We ran r2SCAN+rVV10 on the reaction N-H* + SiMe3(NMe2) → N-SiMe3* + HNMe2 (SiMe3(NMe2) = (dimethylamino)trimethylsilane) on α-cristobalite SiO2(101) with 4.9 NH2 per nm² (1.63 nm² cell) (remark: not checked against measurements; the slab has a lower form; the surface is metastable, as it has a lower form) and found that its reaction energy from the separated reactants to the adsorbed products is -0.84 eV, its overall reaction energy, separated reactants to separated products is -0.42 eV and its by-product desorption energy is 0.42 eV.
We ran RPBE//r2SCAN+rVV10 on the reaction NH2* + H* → NH3(g) (recombinative desorption) at an adatom and the nearest rest atom (N-H and Ga-NH2) on otherwise H-covered GaN(0001)-2×2 with N adatoms (1.05 nm² cell) (remark: not checked against measurements) and found that its E_rxn to fully separated products is 2.40 eV, its ΔE(ads. products), pre-desorption reaction energy is 1.49 eV and its product desorption energy is 0.91 eV.
When CH3N(ad) → CH3(ad) + N(ad) on β-Mo2N(001) (Mo/N-terminated) is calculated with RPBE//rev-vdW-DF2 (remark: not checked against measurements), the reaction energy with each species adsorbed separately is -0.20 eV.
We ran optB88-vdW//rev-vdW-DF2 on the Rh(211) surface reaction step Al(CH3)3(s) + RhCl(PF3)2(s) → Al(CH3)3Cl(s) + Rh(PF3)2(s), with (s) denoting an adsorbed surface species (remark: this method puts whole depositions too far uphill; a bond is so stretched that an adsorbate may be little more than its pieces; a pose with a barely broken bond is lower) and found that its reaction energy with each species adsorbed separately is 0.51 eV.